DFT results

At the r2SCAN meta-GGA level, Bi3Sn2Ag (Cc, #9) shows a density of states within about 0.4 eV of the Fermi level of 0.184 states/eV per atom.